First-principles data

r²SCAN run on Ir5CuGa6 (P2/m) finished: unscreened plasma energy of the conduction electrons = 4.79 eV, minimum unscreened plasma energy over polarizations = 3.71 eV, lowest plasmon energy = 20.09 eV, negative of the ratio of the real to the imaginary part of the permittivity at 633 nm = 0.10, solar-weighted absorptance of an optically thick sample = 42 %, daylight transmission at 10 nm thickness = 27 %